{"formula": "amorphous InGaZnO4 of low density (5.24 g/cm³)", "case": "O atom (bonded to 1 In, 1 Ga and 1 Zn; 3.72 Å from the defect) at an O vacancy (charge 0; the missing O was bonded to 1 Ga and 2 Zn; nearest metals Ga at 1.6 Å, Zn at 1.7 Å, Zn at 2.1 Å, Zn at 2.9 Å and Ga at 3.0 Å)", "xc": "HSE06 on r2SCAN geometries", "remark": "such values missed their lab check; a learned potential made the glass; includes a lasting rearrangement of the glass", "C_Q(¹⁷O) [MHz]": 5.43}